| Compound | Space group | Case | Theory | Remark | Result |
|---|---|---|---|---|---|
| NbPd2 | - | (010) film, about 10 Å thick | HSE12 | - | work function 4.2 eV |
| NiAgIn4 | P4/mmm | neutral Ni-on-In antisite, 24-atom cell, from the pure elements | rev-vdW-DF2 | doubtful: it includes the strain energy of another functional's geometry | energy of formation 0.9 eV |
| TiNbCN | I41md | (110) surface, 6.1 Å film | r2SCAN+SOC | - | mean density of states in a window of roughly ±0.2 eV centred on EF 0.429 states/eV per atom |
| ordered SrZn0.75Hg0.25O2 | #166 | - | HSE06 | - | calculated energy gap 3.9 eV |
| Bi1 In3 Sb2 Te9 | #8 | free-standing 2D crystal, 1 layer | r2SCAN+rVV10+SOC | doubtful | ionisation energy 5.3 eV |
| Ag2 Au3 Bi3 | #193 | neutral Au-on-Ag antisite, 32-atom cell, from the pure elements | r2SCAN+SOC | - | energy of formation 0.1 eV |
| Cd2HgS3 | P63mc | neutral Cd vacancy (site 2 of 2), 36-atom cell | HSE06 | doubtful: the k-mesh, or the interpolation on it, may be too coarse | calculated maximum bandgap in the neighbourhood of the Fermi energy 1.113 eV |
| Ag1 Ga1 S1 Te1 | #9 | substitutional Zn impurity at the Ga site, 1 in 8 | PBEsol | - | calculated maximum bandgap in the neighbourhood of the Fermi energy 0.553 eV; calculated energy gap between occupied and unoccupied states 0.000 eV |
| Ba1 Ni2 Sb1 Sn1 | #129 | (100) surface, 6.8 Å film | r2SCAN+rVV10 | - | surface energy γ 1.0 J/m2 |
| Fe4Rh4Ni5 | P-1 | neutral Rh vacancy, 26-atom cell | r²SCAN | - | mean density of states in a window of roughly ±0.4 eV centred on EF 0.707 states/eV per atom; spin polarization near the Fermi level -42.81 %; total spin moment per cell 38.32 μ_B; highest spin moment of any atom 3.288 μ_B |
| Cd1 Eu1 Sn1 | #186 | (10-10) surface, 8.5 Å film | HSE06 | - | calculated energy gap 0.0 eV |
| Ti3W4 | R-3m | (0001) surface, 12.7 Å film | WC | doubtful: it includes the strain energy of another functional's geometry | surface energy γ 3.5 J/m2 |
| C1 V2 | - | film with its surfaces parallel to the (110) planes, about 7 Å thick, with Cr for the outermost V | TASK | doubtful | mean density of states in a window of roughly ±0.2 eV centred on EF 0.755 states/eV per atom; spin polarization near the Fermi level 33.00 %; highest spin moment of any atom 3.125 μ_B |
| ordered Hf0.5Ti2.5Rh4In | #10 | - | r²SCAN | - | volumetric mass density 9.854 g/cm³; average nearest-neighbor distance 2.648 Å; average distance between Hf and its 8 nearest neighbours 2.738 Å; average distance between Ti and its 8 nearest neighbours 2.712 Å |
| Br2 Cl1 Cs3 | #164 | - | PET-MAD-S 1.6+D3(BJ) (machine-learned potential) | - | elastic stiffness coefficient c44 10.82 GPa; Voigt-Reuss-Hill Poisson ratio ν_VRH 0.308; longitudinal sound velocity vl (polycrystalline) 2.382 km s⁻¹; transverse elastic wave velocity in the polycrystal 1.256 km s⁻¹; Debye characteristic temperature from elastic data 117.1 K |
| C40 CrSi2 | #180 | substitutional Au impurity at the Si site, 1 in 18 | r²SCAN | - | substitutional energy 2.5 eV |
| Au1 Pt1 Ti6 | #200 | neutral vacant Ti site, 32-atom cell | PBEsol | - | mean density of states in a window of roughly ±0.4 eV centred on EF 1.193 states/eV per atom |
| tetragonal PbTiO3 | P4mm | Se substituting for Pb, 1 in 6 | DD-PBE0 | - | calculated energy gap between occupied and unoccupied states 1.701 eV |
| F6 Sr1 V1 Zn1 | #149 | neutral Cu interstitial, 27-atom cell | HSE06 | - | calculated maximum bandgap in the neighbourhood of the Fermi energy 1.901 eV; total spin moment per cell 8 μ_B; highest spin moment of any atom 2.381 μ_B |
| Ta5W3 | Im-3m | - | PBEsol | - | incompressibility 246 GPa |
| Be2 Cu1 Ga1 Te4 | #121 | substitutional In impurity at the Ga site, 1 in 4 | r²SCAN | - | lattice parameter along the a axis 5.868 Å; length of lattice vector c 11.77 Å; average distance from the dopant site to its 4 nearest neighbors 2.762 Å; ΔV_atom/V_atom 1.447 % |
| Pt3 Se7 Te1 Ti1 | #8 | - | HSEsol | - | calculated energy gap 0.0 eV |
| V4Rh4Co | I4/mmm | (001) surface, 3.6 Å film | r²SCAN | - | average nearest-neighbor distance 2.377 Å; extent of the slab's atomic coordinates along the surface normal 1.982 Å; minimum nearest-neighbour distance 2.376 Å |
| ordered Mg0.5Hg0.5S | #26 | (010) surface, 7.0 Å film | HSE06 | - | surface energy γ 0.2 J/m2 |